Simulation summary

Within r²SCAN, BaZnO<sub>2</sub> (#152) is found to have a sum of the elastic compliance constants s<sub>11</sub> and s<sub>12</sub> at 0 K of 7.14 1/TPa, a s<sub>13</sub>(0 K) of -3.64 1/TPa and a s<sub>33</sub>(0 K) of 11.3 1/TPa. ThBa₃F₁₀ (Cmcm) was studied in r²SCAN, where its calculated min. direct gap (incl. SOC) equals 7.25 eV. P-type carriers in Ba<sub>2</sub>Te<sub>3</sub> (#2) was studied in r²SCAN + spin-orbit coupling (remark: The undoped crystal's own electrons and holes change the coefficient by 10 μV/K or more up to 10¹⁸ per cm³ at 900 K, and the second set's often at heavier doping and lower temperature too. Those values hang on the gap, and on giving electrons and holes the same relaxation time. r2SCAN usually makes a gap too narrow. HSE06 gives these bands a gap of 1.41 eV), where its Seebeck coefficient α for a doping density of 1e+18/cm³ at 600 K equals 684 uV/K, its Seebeck coefficient α for a doping density of 1e+19/cm³ at 600 K equals 486 uV/K, its Seebeck coefficient α for a doping density of 1e+20/cm³ at 600 K equals 291 uV/K and its Seebeck coefficient α for a doping density of 1e+21/cm³ at 600 K equals 116 uV/K. Within r²SCAN and HSE06, NaGd(SO<sub>4</sub>)<sub>2</sub>·H<sub>2</sub>O (#154) (remark: has imaginary modes) is found to have a high-frequency dielectric constant ε<sub>∞</sub> of 2.50, an index of refraction of 1.58, an optical birefringence of 0.050, an electronic zero-frequency reflectivity R(0) of 0.051, an electronic dipole polarizability of 13.9 Å³ per formula unit and a highest polar LO phonon frequency of 3801 cm^-1.